[r2SCAN] Ga2NiSc2 [Amm2]: mean atomic volume = 17.1 Å³ per atom
[band alignment (HSE06, as a correction to r2SCAN+rVV10)] (111) Pb4O3Br2 surface [Ccce], against: water (remark: about 0.4 eV more on a face of like energy): height of the HSE06 conduction band edge above the water reduction level at pH 7 = 0.75 eV